| crystal | symmetry | method | ΔHf [eV atom⁻¹] |
|---|---|---|---|
| C7H16ClN3SSn | P-1 | r²SCAN+rVV10 | -0.17 |
| C8H7N3O3S | No. 2 | r²SCAN+rVV10 | -0.22 |
| Ba-Mg-Sn compound BaMg2Sn4 | No. 71 | r²SCAN | -0.32 |
| zirconium niobium germanide (Zr3Nb2Ge3) | No. 193 | r²SCAN | -0.80 |
| potassium scandium vanadium selenide (K3Sc2VSe6) | No. 12 | r²SCAN+rVV10 | -1.64 |
| barium gallium aluminum germanide (Ba2Ga4AlGe3) | No. 115 | r²SCAN | -0.39 |
| C9H11ClCuN6 | No. 31 | r²SCAN+rVV10 | -0.10 |
| NaSm(SeO3)(SeO4) | No. 14 | r²SCAN | -1.79 |
| C6H12ClCuNO5 | No. 9 | r²SCAN+rVV10 | -0.54 |
| Nb-V-Ga compound Nb6VGa | No. 200 | r²SCAN | -0.14 |
| Pd4CuSb | C2/m | r²SCAN | -0.27 |
| Mn-Ni-Al compound MnNi3Al4 | No. 47 | r²SCAN | -0.54 |
| Pd-Pt-Zn compound PdPt9Zn2 | No. 123 | r²SCAN | -0.27 |
| strontium calcium silicide (SrCaSi) | No. 62 | r²SCAN | -0.55 |
| Sc-Pd-Au-Sn compound ScPdAuSn | No. 216 | r²SCAN | -0.72 |
| potassium palladium bromide (K2PdBr5) | No. 107 | r²SCAN+rVV10 | -1.14 |
| yttrium iron nickel silicide (YFeNiSi2) | No. 119 | r²SCAN | -0.72 |
| Sc-Pd-Zn compound Sc3Pd4Zn4 | No. 71 | r²SCAN | -0.61 |
| lithium barium gadolinium oxide (LiBaGdO3) | No. 63 | r²SCAN | -2.99 |
| tantalum carbide (Ta3C) | No. 59 | r²SCAN | -0.42 |
| lanthanum manganese iron silicide (La2Mn3FeSi4) | No. 115 | r²SCAN | -0.59 |
| Ce3CuS6 | Cmc21 | r²SCAN | -1.89 |
| rubidium gadolinium zinc telluride (RbGdZnTe3) | No. 63 | r²SCAN+rVV10 | -1.27 |
| lithium cerium scandium selenide (Li2CeSc2Se6) | No. 12 | r²SCAN | -1.80 |